Compound & Space group & Theory & Result \\
\hline
ScCo2Si2 & No. 139 & r²SCAN & magnitude of CQ(Co) 16.8 MHz; highest NQR transition frequency for Co 3.60 MHz; main component Vzz of the EFG tensor at Si 1.06 ×10²¹ V/m²; asymmetry parameter of the electric field gradient at Si 0.00 \\
Na2BiInI6 & No. 146 & r²SCAN+rVV10 & magnitude of CQ(In) 9.04 MHz; highest NQR transition frequency for In 1.51 MHz \\
SrMgI4 & P2/m & r²SCAN+rVV10 & magnitude of CQ(Mg) 0.905 MHz; highest NQR transition frequency for Mg 0.262 MHz \\
CeZn2Ga2 & I4/mmm & r²SCAN & magnitude of CQ(Ga) 29.7 MHz; highest NQR transition frequency for Ga 14.8 MHz \\
Hf2TiPd & No. 123 & r²SCAN & magnitude of CQ(Ti) 27.3 MHz; highest NQR transition frequency for Ti 5.86 MHz; main component Vzz of the EFG tensor at Pd -10.5 ×10²¹ V/m²; asymmetry parameter of the electric field gradient at Pd 0.00; magnitude of CQ(Pd) 168 MHz; highest NQR transition frequency for Pd 50.5 MHz \\
Zr2VAgN & No. 123 & r²SCAN & magnitude of CQ(V) 13.3 MHz; highest NQR transition frequency for V 2.84 MHz; main component Vzz of the EFG tensor at Ag -1.36 ×10²¹ V/m²; asymmetry parameter of the electric field gradient at Ag 0.00; main component Vzz of the EFG tensor at N -0.50 ×10²¹ V/m²; asymmetry parameter of the electric field gradient at N 0.00 \\
RbThBS4 & No. 11 & r²SCAN & magnitude of CQ(Th) 1968 MHz; highest NQR transition frequency for Th 531 MHz; main component Vzz of the EFG tensor at B 0.31 ×10²¹ V/m²; asymmetry parameter of the electric field gradient at B 0.37; magnitude of CQ(B) 0.302 MHz; highest NQR transition frequency for B 0.155 MHz \\
Mg2InGa & No. 123 & r²SCAN & magnitude of CQ(In) 48.4 MHz; highest NQR transition frequency for In 8.06 MHz; main component Vzz of the EFG tensor at Ga -3.65 ×10²¹ V/m²; asymmetry parameter of the electric field gradient at Ga 0.00; magnitude of CQ(Ga) 15.1 MHz; highest NQR transition frequency for Ga 7.54 MHz \\